DFT results

compound  space group  functional  result
Cu5Au  #65  DFT (r2SCAN)  unscreened intraband plasma energy 8.15 eV; smallest principal Drude plasma energy ħω_p 7.95 eV; −ε′/ε″ (633 nm) 1.1; solar absorptance of an opaque sample 21 %; fraction of daylight transmitted by a 10-nm-thick film 39 %; hyperbolic bandwidth 0.00 eV
Ti6RhIr  #65  DFT (r2SCAN)  unscreened intraband plasma energy 3.48 eV; smallest principal Drude plasma energy ħω_p 3.11 eV; lowest plasmon frequency 13.21 eV; −ε′/ε″ (633 nm) 0.10; solar absorptance of an opaque sample 39 %; fraction of daylight transmitted by a 10-nm-thick film 20 %
Mg6AgIn5  #65  DFT (r2SCAN)  unscreened intraband plasma energy 7.94 eV; smallest principal Drude plasma energy ħω_p 7.65 eV; lowest plasmon frequency 11.35 eV; −ε′/ε″ (633 nm) 0.85; solar absorptance of an opaque sample 17 %; fraction of daylight transmitted by a 10-nm-thick film 13 %
Sc2AuZn  #123  DFT (r2SCAN)  unscreened intraband plasma energy 4.17 eV; smallest principal Drude plasma energy ħω_p 3.06 eV; lowest plasmon frequency 12.57 eV; −ε′/ε″ (633 nm) 0.18; solar absorptance of an opaque sample 45 %; fraction of daylight transmitted by a 10-nm-thick film 40 %
V4Rh4Ir5  #87  DFT (r2SCAN)  unscreened intraband plasma energy 3.48 eV; smallest principal Drude plasma energy ħω_p 3.24 eV; −ε′/ε″ (633 nm) 0.11; solar absorptance of an opaque sample 30 %; fraction of daylight transmitted by a 10-nm-thick film 8 %; hyperbolic bandwidth 0.00 eV
Pt15AgZn4  P4/mmm  DFT (r2SCAN)  unscreened intraband plasma energy 5.37 eV; smallest principal Drude plasma energy ħω_p 5.09 eV; −ε′/ε″ (633 nm) 0.51; solar absorptance of an opaque sample 28 %; fraction of daylight transmitted by a 10-nm-thick film 19 %; hyperbolic bandwidth 0.00 eV
Mg2Pt9Ga  P4/mmm  DFT (r2SCAN)  unscreened intraband plasma energy 5.19 eV; smallest principal Drude plasma energy ħω_p 4.50 eV; lowest plasmon frequency 20.49 eV; solar absorptance of an opaque sample 35 %; fraction of daylight transmitted by a 10-nm-thick film 13 %; hyperbolic bandwidth 0.00 eV
Zr2InB2  #65  DFT (r2SCAN)  unscreened intraband plasma energy 4.24 eV; smallest principal Drude plasma energy ħω_p 3.79 eV; lowest plasmon frequency 17.26 eV; solar absorptance of an opaque sample 47 %; fraction of daylight transmitted by a 10-nm-thick film 19 %; hyperbolic bandwidth 0.00 eV
MgIr3Si7  #167  DFT (r2SCAN)  unscreened intraband plasma energy 2.80 eV; lowest plasmon frequency 21.59 eV; solar absorptance of an opaque sample 57 %; fraction of daylight transmitted by a 10-nm-thick film 29 %; hyperbolic bandwidth 0.00 eV; avg. Im ε_inter for λ from 800 to 2500 nm 10
L12 TiRh3  -  DFT (r2SCAN)  unscreened intraband plasma energy 6.19 eV; lowest plasmon frequency 9.71 eV; −ε′/ε″ (633 nm) 0.04; solar absorptance of an opaque sample 33 %; fraction of daylight transmitted by a 10-nm-thick film 9 %; avg. Im ε_inter for λ from 800 to 2500 nm 43
Y6Si2BiTe3  C2/m  r2SCAN+rVV10  unscreened intraband plasma energy 2.89 eV; smallest principal Drude plasma energy ħω_p 2.62 eV; lowest plasmon frequency 0.77 eV; interband absorption edge 0.88 eV; spectral width of the transmission window above the plasmon 0.10 eV; solar absorptance of an opaque sample 63 %
Ba2Pt6InGa  R-3m  DFT (r2SCAN)  unscreened intraband plasma energy 2.37 eV; smallest principal Drude plasma energy ħω_p 1.21 eV; lowest plasmon frequency 10.16 eV; −ε′/ε″ (633 nm) 0.15; solar absorptance of an opaque sample 44 %; fraction of daylight transmitted by a 10-nm-thick film 29 %
CsCr3F9  #191  r2SCAN+U  unscreened intraband plasma energy 1.90 eV; smallest principal Drude plasma energy ħω_p 0.33 eV; lowest plasmon frequency 2.24 eV; spectral width of the transmission window above the plasmon 5.37 eV; solar absorptance of an opaque sample 75 %; fraction of daylight transmitted by a 10-nm-thick film 99 %
NbV3Ga2C2  #156  DFT (r2SCAN)  unscreened intraband plasma energy 3.84 eV; smallest principal Drude plasma energy ħω_p 2.41 eV; lowest plasmon frequency 18.59 eV; solar absorptance of an opaque sample 47 %; fraction of daylight transmitted by a 10-nm-thick film 21 %; hyperbolic bandwidth 0.00 eV
CoRhIr  #156  DFT (r2SCAN)  unscreened intraband plasma energy 6.45 eV; smallest principal Drude plasma energy ħω_p 3.77 eV; −ε′/ε″ (633 nm) 0.95; solar absorptance of an opaque sample 21 %; fraction of daylight transmitted by a 10-nm-thick film 13 %; hyperbolic bandwidth 0.00 eV
La2Pd4AlSn  #164  DFT (r2SCAN)  unscreened intraband plasma energy 4.48 eV; smallest principal Drude plasma energy ħω_p 2.65 eV; lowest plasmon frequency 11.73 eV; −ε′/ε″ (633 nm) 0.24; solar absorptance of an opaque sample 41 %; fraction of daylight transmitted by a 10-nm-thick film 48 %
La2Au3Zn  Fmmm  DFT (r2SCAN)  unscreened intraband plasma energy 4.33 eV; smallest principal Drude plasma energy ħω_p 3.95 eV; lowest plasmon frequency 11.79 eV; −ε′/ε″ (633 nm) 1.3; solar absorptance of an opaque sample 33 %; fraction of daylight transmitted by a 10-nm-thick film 44 %
LaPdAlN  #129  DFT (r2SCAN)  unscreened intraband plasma energy 4.46 eV; lowest plasmon frequency 10.95 eV; solar absorptance of an opaque sample 54 %; fraction of daylight transmitted by a 10-nm-thick film 58 %; hyperbolic bandwidth 0.00 eV; avg. Im ε_inter for λ from 800 to 2500 nm 8.6
La2Cu2Zn  Cmmm  DFT (r2SCAN)  unscreened intraband plasma energy 3.99 eV; smallest principal Drude plasma energy ħω_p 3.53 eV; lowest plasmon frequency 11.64 eV; −ε′/ε″ (633 nm) 0.72; solar absorptance of an opaque sample 35 %; fraction of daylight transmitted by a 10-nm-thick film 32 %
ScCoBN  #129  DFT (r2SCAN)  unscreened intraband plasma energy 3.19 eV; smallest principal Drude plasma energy ħω_p 2.95 eV; lowest plasmon frequency 11.34 eV; solar absorptance of an opaque sample 52 %; fraction of daylight transmitted by a 10-nm-thick film 34 %; hyperbolic bandwidth 0.00 eV
Pd6In2H  #225  DFT (r2SCAN)  unscreened intraband plasma energy 4.34 eV; −ε′/ε″ (633 nm) 0.43; solar absorptance of an opaque sample 38 %; fraction of daylight transmitted by a 10-nm-thick film 20 %; avg. Im ε_inter for λ from 800 to 2500 nm 25
Zr2CuZn3  P63/mmc  DFT (r2SCAN)  unscreened intraband plasma energy 3.69 eV; smallest principal Drude plasma energy ħω_p 2.99 eV; lowest plasmon frequency 14.81 eV; −ε′/ε″ (633 nm) 0.29; solar absorptance of an opaque sample 40 %; fraction of daylight transmitted by a 10-nm-thick film 28 %
Co2Pd  #227  DFT (r2SCAN)  unscreened intraband plasma energy 6.44 eV; lowest plasmon frequency 8.56 eV; −ε′/ε″ (633 nm) 0.03; solar absorptance of an opaque sample 34 %; fraction of daylight transmitted by a 10-nm-thick film 18 %; avg. Im ε_inter for λ from 800 to 2500 nm 26
RaHg4  #139  DFT (r2SCAN)  unscreened intraband plasma energy 4.29 eV; smallest principal Drude plasma energy ħω_p 3.89 eV; lowest plasmon frequency 6.61 eV; −ε′/ε″ (633 nm) 0.47; solar absorptance of an opaque sample 37 %; fraction of daylight transmitted by a 10-nm-thick film 27 %
Mg2IrGa3  R-3m  DFT (r2SCAN)  unscreened intraband plasma energy 5.33 eV; smallest principal Drude plasma energy ħω_p 5.13 eV; lowest plasmon frequency 15.39 eV; −ε′/ε″ (633 nm) 0.12; solar absorptance of an opaque sample 39 %; fraction of daylight transmitted by a 10-nm-thick film 22 %
Zr6CoAs2  #189  DFT (r2SCAN)  unscreened intraband plasma energy 3.25 eV; smallest principal Drude plasma energy ħω_p 2.13 eV; lowest plasmon frequency 18.32 eV; solar absorptance of an opaque sample 43 %; fraction of daylight transmitted by a 10-nm-thick film 23 %; hyperbolic bandwidth 0.00 eV
Pa2Ru6P  #225  DFT (r2SCAN)  unscreened intraband plasma energy 4.92 eV; lowest plasmon frequency 12.63 eV; solar absorptance of an opaque sample 43 %; fraction of daylight transmitted by a 10-nm-thick film 21 %; avg. Im ε_inter for λ from 800 to 2500 nm 37
VRuGe  #164  DFT (r2SCAN)  unscreened intraband plasma energy 3.68 eV; smallest principal Drude plasma energy ħω_p 3.59 eV; lowest plasmon frequency 21.65 eV; solar absorptance of an opaque sample 45 %; fraction of daylight transmitted by a 10-nm-thick film 18 %; hyperbolic bandwidth 0.00 eV
Sc2Pt2Al  C2/c  DFT (r2SCAN)  unscreened intraband plasma energy 3.14 eV; smallest principal Drude plasma energy ħω_p 2.25 eV; lowest plasmon frequency 12.27 eV; −ε′/ε″ (633 nm) 0.10; solar absorptance of an opaque sample 44 %; fraction of daylight transmitted by a 10-nm-thick film 32 %
Zr3NiRhIrAl3  #174  DFT (r2SCAN)  unscreened intraband plasma energy 3.38 eV; smallest principal Drude plasma energy ħω_p 1.79 eV; lowest plasmon frequency 16.62 eV; solar absorptance of an opaque sample 42 %; fraction of daylight transmitted by a 10-nm-thick film 16 %; hyperbolic bandwidth 0.00 eV
CoRh4Pt  P4/mmm  DFT (r2SCAN)  unscreened intraband plasma energy 6.45 eV; smallest principal Drude plasma energy ħω_p 5.54 eV; lowest plasmon frequency 8.73 eV; −ε′/ε″ (633 nm) 0.89; solar absorptance of an opaque sample 19 %; fraction of daylight transmitted by a 10-nm-thick film 12 %
Zn2Ga3Al2  #71  DFT (r2SCAN)  unscreened intraband plasma energy 8.46 eV; smallest principal Drude plasma energy ħω_p 7.13 eV; lowest plasmon frequency 14.09 eV; −ε′/ε″ (633 nm) 1.1; solar absorptance of an opaque sample 16 %; fraction of daylight transmitted by a 10-nm-thick film 9 %